Crystal & System & Theory & Remark & Result \\
\hline
free-standing HfO₂ slab (parent phase: polar orthorhombic Pca21, orientation: (101), cation layers: 5) & bare slab, polar direction along c & one-shot HSE06 on r2SCAN+rVV10 orbitals and geometries & not checked against measurements; it may have no barrier to the lower form; only metastable; the k-mesh can miss a band edge & electron affinity of the P+ face measured from the bulk E_C 0.43 eV \\
a free-standing (011) film of 8 cation layers cut from non-polar orthorhombic (Pbcn) ZrO2 & indexed on a 5.0 × 5.6 × 5.2 Å cell, bare & one-shot HSE06 on r2SCAN+rVV10 orbitals and geometries & not checked against measurements; the Pbcn crystal isn't quite a minimum; it may have no barrier to the lower form; only metastable; the k-mesh can miss a band edge & average bulk-based EA of the two surfaces 0.79 eV \\